Calculated properties

Calculations on SmTiO3Cl (C2/m) with DFT (r2SCAN) yield a titanium electric field gradient (Vzz) of 4.57 ×10²¹ V/m², an EFG asymmetry parameter η at the Ti site of 0.34, a size of the Ti NMR quadrupolar coupling CQ of 27.3 MHz, a highest-frequency Ti NQR line of 5.78 MHz, a chlorine electric field gradient (Vzz) of 1.00 ×10²¹ V/m² and an EFG asymmetry parameter η at the Cl site of 0.99. With hybrid DFT (HSE06), we obtain for ZnPaMo2O8 (I-4) a calculated VBM–CBM gap of 1.4 eV. Calculations on C16H14N4O5 (P-1) with r2SCAN+rVV10 yield an electron effective mass in a direction tilted 4 degrees from the a axis of 1.8 mₑ and a me* at 9° from the (010) plane normal of 4.2 mₑ. Calculations on NaBa4Al2B8O18Cl3 (P42nm) with DFT (r2SCAN) yield a sodium electric field gradient (Vzz) of -1.19 ×10²¹ V/m², an EFG asymmetry parameter η at the Na site of 0.23, a size of the Na NMR quadrupolar coupling CQ of 3.00 MHz, a highest-frequency Na NQR line of 1.51 MHz, a barium electric field gradient (Vzz) of 9.33 ×10²¹ V/m² and an EFG asymmetry parameter η at the Ba site of 0.91. With DFT (r2SCAN), we obtain for MoRu (Cmmm) an atomic volume of 15 Å^3/atom. Calculations on Ba3InHf2O9 (P-3m1) with DFT (r2SCAN) yield a saturation magnetization of 0.052 T and a Fermi-level spin polarization of -94 %. Calculations on AgOsOCl4 (P-1) with r2SCAN+rVV10 yield a calculated VBM–CBM gap of 0.0 eV. With DFT (r2SCAN), we obtain for YRhPd4 (Cmmm) a worst-axis resistivity scaling figure of merit ρ0 × λ of 15.1 ×10⁻¹⁶ Ω m². Calculations on Co(OH)2 (C2/m) with r2SCAN+U+rVV10 yield a distance to the convex hull of 0.0 meV atom⁻¹ and a crystal density of 3.91 g cm⁻³. In the lab, Co(OH)2 (β, C6 type, P-3m1) shows a density of 3.81 g/cm³. Calculations on Li2VWO6 (P1) with r2SCAN+U yield a vanadium electric field gradient (Vzz) of 8.78 ×10²¹ V/m², an EFG asymmetry parameter η at the V site of 0.07, a size of the V NMR quadrupolar coupling CQ of 11.0 MHz, a highest-frequency V NQR line of 2.36 MHz, a tungsten electric field gradient (Vzz) of 34.3 ×10²¹ V/m² and an EFG asymmetry parameter η at the W site of 0.09. Calculations on YCo9Si2 (I41/amd) with DFT (r2SCAN) yield an ωp of 2.40 eV, an rms Fermi velocity ⟨v_F²⟩^(1/2) of 1.97 ×10⁵ m/s, a product of resistivity and mean free path of 22.8 ×10⁻¹⁶ Ω m², a minimum unscreened plasma frequency of 2.38 eV, a largest intraband plasma frequency of 2.43 eV and a ρλ along the most favorable axis of 22.5 ×10⁻¹⁶ Ω m². With r2SCAN+rVV10, we obtain for RbMn3Sb5 (P6/mmm) a number of 5p electrons per antimony atom in filled states of 3.5 and a mean energy of the filled antimony 5p states measured from the Fermi level of -3.13 eV. With DFT (r2SCAN), we obtain for Sc6BiP2Se3 (C2/m) a worst-axis resistivity scaling figure of merit ρ0 × λ of 52.2 ×10⁻¹⁶ Ω m². Calculations on BaYB12 (Fm-3m) with DFT (r2SCAN) yield an average Bader volume of Ba of 20.9 Å3, an average Bader volume of Y of 15.8 Å3 and an average Bader volume of B of 9.1 Å3. Calculations on K3GaBi2 (Ibam) with r2SCAN+rVV10 yield an atomic volume of 39 Å^3/atom. Calculations on C13H8BBr9N6Pd (P-1) with r2SCAN+rVV10 yield an atomic volume of 16 Å^3/atom. With DFT (r2SCAN), we obtain for TiPd3Pt4 (I4/mmm) a 11 component of the elastic stiffness tensor in Voigt notation of 288 GPa, a 12 component of the elastic stiffness tensor in Voigt notation of 214 GPa, a 13 component of the elastic stiffness tensor in Voigt notation of 185 GPa, a 33 component of the elastic stiffness tensor in Voigt notation of 297 GPa, a 44 component of the elastic stiffness tensor in Voigt notation of 96.6 GPa and a 66 component of the elastic stiffness tensor in Voigt notation of 121 GPa. With DFT (r2SCAN), we obtain for Sc4RhAg2In (R-3m) a worst-axis resistivity scaling figure of merit ρ0 × λ of 17.4 ×10⁻¹⁶ Ω m². Calculations on SrY2PtO6 (P21/c) with DFT (r2SCAN) yield a number of 4d electrons per yttrium atom in filled states of 1.2, an occupied Y 4d band center relative to the valence band maximum of -3.36 eV, a number of 5d electrons per platinum atom in filled states of 7.6, an occupied Pt 5d band center relative to the valence band maximum of -3.40 eV, a number of 2p electrons per oxygen atom in filled states of 5.0 and an occupied O 2p band center relative to the valence band maximum of -2.89 eV. With DFT (r2SCAN), we obtain for Y3Ag2Sn (Cmmm) an Y 4d partial density of states at the Fermi level per eV per Y atom of 1.13, an Ag 4d partial density of states at the Fermi level per eV per Ag atom of 0.080, a Sn 5s partial density of states at the Fermi level per eV per Sn atom of 0.017 and a Sn 5p partial density of states at the Fermi level per eV per Sn atom of 0.39. With r2SCAN+rVV10, we obtain for LiCuZrTe3 (C2/m) a number of 3d electrons per copper atom in filled states of 9.8, an occupied Cu 3d band center relative to the valence band maximum of -2.79 eV, a number of 4d electrons per zirconium atom in filled states of 2.9, an occupied Zr 4d band center relative to the valence band maximum of -2.77 eV, a number of 5s electrons per tellurium atom in filled states of 1.8 and an occupied Te 5s band center relative to the valence band maximum of -11.29 eV. Calculations on EuTeO4 (P2) with DFT (r2SCAN) yield a saturation magnetization of 0.78 T and a Fermi-level spin polarization of 100 %. Calculations on CoSc2SnO6 (R3) with hybrid DFT (HSE06) yield a largest absolute integrated magnetization in any Co atomic sphere of 2.62 μB. Calculations on Mg2Co6C (Fm-3m) with DFT (r2SCAN) yield a Co–C nearest-neighbor distance of 1.91 Å and a Mg–Co nearest-neighbor distance of 2.62 Å. With DFT (r2SCAN), we obtain for HfCoSi3 (Cmmm) an average Bader volume of Hf of 13.6 Å3, an average Bader volume of Co of 14.8 Å3 and an average Bader volume of Si of 14.9 Å3. With DFT (r2SCAN), we obtain for Pd2AuSn2 (P3m1) a mean net atomic charge of Pd from Bader analysis of -0.44 e, a mean net atomic charge of Au from Bader analysis of -0.51 e and a mean net atomic charge of Sn from Bader analysis of 0.70 e. With r2SCAN+rVV10 shifted to the HSE06 gap, we obtain for C20H24N2O10 (P-1) a direct optical absorption onset E_onset at 1 μm⁻¹ of 3.55 eV, a calculated onset–gap separation (E_onset − E_gap) of 0.47 eV, a direct optical absorption onset E_onset at 10 μm⁻¹ of 3.55 eV, a coefficient of direct absorption for 589 nm light of 0.00 per μm and a theoretical maximum power conversion efficiency of a 0.5 μm thick solar cell from direct absorption of 0.9 %. Calculations on Na3CeSc3Se8 (R-3m) with r2SCAN+rVV10 yield a number of 5d electrons per cerium atom in filled states of 2.2, a number of 4f electrons per cerium atom in filled states of 1.0, an occupied Ce 4f band center relative to the valence band maximum of -0.62 eV, a number of 3d electrons per scandium atom in filled states of 1.6, a number of 4p electrons per selenium atom in filled states of 4.8 and an occupied Se 4p band center relative to the valence band maximum of -1.77 eV. With DFT (r2SCAN), we obtain for gamma-Ni31Si12 a worst-axis resistivity scaling figure of merit ρ0 × λ of 29.9 ×10⁻¹⁶ Ω m². Calculations on TbPdSb (P63/mmc) with DFT (r2SCAN) yield a Pd–Sb nearest-neighbor distance of 2.62 Å and a Tb–Pd nearest-neighbor distance of 3.25 Å. Calculations on VCr2Si6 (C222) with DFT (r2SCAN) yield a worst-axis resistivity scaling figure of merit ρ0 × λ of 62.8 ×10⁻¹⁶ Ω m² and a spin polarisation of the current of -93 %. Calculations on Ag2CuSiSe4 (I-4) with DFT (r2SCAN) yield a mean net atomic charge of Ag from Bader analysis of 0.37 e, a mean net atomic charge of Cu from Bader analysis of 0.49 e, a mean net atomic charge of Si from Bader analysis of 2.13 e and a mean net atomic charge of Se from Bader analysis of -0.84 e.